First-principles data

[hybrid DFT (HSE06)] YbMnSiO5 (space group P-1, No. 2): calculated minimum direct energy gap = 3.14 eV
[DFT (r2SCAN)] Mn2Pt (space group Immm, No. 71): K_0 = 138 GPa
[DFT (r2SCAN)] Sc2Fe (1-11) (space group P-1, No. 2) (remark: perhaps lowered by a distortion): specific surface energy = 1.40 J m⁻²
[r2SCAN+rVV10] Cs4CuGaTe4 (space group P-1, No. 2): ρ = 4.56 g/cm^3, E_hull (compound itself excluded from the hull) = 55 meV/atom, cohesion energy = 2.97 eV/atom
[r2SCAN+U] Li8Mn3Hf4O15 (space group Cm, No. 8): ΔH_f = -2.81 eV/atom
[r2SCAN+D4] LiCdBi (space group F-43m, No. 216): modulus of rigidity = 20 GPa, elastic modulus = 52 GPa
[DFT (r2SCAN)] FePd6Au (31-2) (space group C2/m, No. 12): specific surface energy = 1.45 J m⁻²
[DFT (r2SCAN)] MnGeO3 (space group R3c) (remark: not an altermagnet): spin polarisation of the current along its most favourable direction = 0.00 %, maximal altermagnetic spin-splitting energy = 0.00 eV, avg. altermagnetic splitting ΔE_avg = 0.000 eV
[DFT (r2SCAN)] GdLuO3 (space group Pnma): V/N = 13.7 Å³/atom
[r2SCAN+rVV10] YMoSbO7 (space group P2_12_12_1, No. 19): ρ = 5.32 g/cm^3, E_hull (compound itself excluded from the hull) = 109 meV/atom, cohesion energy = 5.66 eV/atom
[r2SCAN+rVV10] VPS3 (vanadium phosphorus trisulfide) (space group Pnnm, No. 58): ΔH_f = -0.70 eV/atom
[PBEsol+DMFT at 600 K with a fixed double counting, paramagnetic] Ti3Mn3N (space group Fd-3m, No. 227), double counting: fixed, bands: pbesol, kelvin: 600: E_g (DMFT, paramagnetic) = 0.0 eV, effective mass enhancement from dynamical mean-field theory = 1.90, Sommerfeld parameter γ per f.u. in dynamical mean-field theory (DMFT) = 18.6 mJ/(mol K²), largest long-lived local moment along one axis in paramagnetic DMFT = 1.00 Bohr magnetons, largest unscreened (instantaneous) local moment along one axis within DMFT = 2.36 Bohr magnetons
[r2SCAN+rVV10] RbBi2VO6 (space group Cc, No. 9): K_0 = 48 GPa
[DFT (r2SCAN)] NiCr2S4 (20-1) (space group C2/m, No. 12): specific surface energy = 0.58 J m⁻²
[DFT (r2SCAN)] SrCaRuH6 (space group F-43m, No. 216): V/N = 11.3 Å³/atom
[DFT (r2SCAN)] Ca5Fe6O14 (space group Cmc2_1, No. 36): modulus of rigidity = 32 GPa, elastic modulus = 86 GPa
[PBEsol against the same mixture relaxed again] Li2Ca9Ni2Pd5N4 (space group Pmm2), compare: mixture: ΔE vs. competing-phase mixture (PBEsol) = 75 meV/atom
[DFT (r2SCAN)] RbK2LiGe3Si (space group Pnma): ρ = 2.88 g/cm^3, E_hull (compound itself excluded from the hull) = 6 meV/atom, cohesion energy = 2.82 eV/atom
[DFT (r2SCAN)] ordered Ga0.5Al1.5O3 (space group R32, No. 155): ρ = 4.67 g/cm^3, E_hull (compound itself excluded from the hull) = 12 meV/atom, cohesion energy = 6.06 eV/atom
[DFT (r2SCAN)] Mn2TlAs2 (space group I4/mmm, No. 139): ΔH_f = -0.30 eV/atom
[DFT (r2SCAN)] Ca2Ga(CN2)2N (space group P2_1, No. 4): V/N = 13.6 Å³/atom
[hybrid DFT (HSE06)] ScNiAs (space group F-43m, No. 216): calculated minimum direct energy gap = 1.63 eV
[DFT (r2SCAN)] CuAlNF (space group I-42d, No. 122): ΔH_f = -1.12 eV/atom
[DFT (r2SCAN)] Co4Ni3Pd (space group P4/mmm, No. 123): ΔH_f = 0.02 eV/atom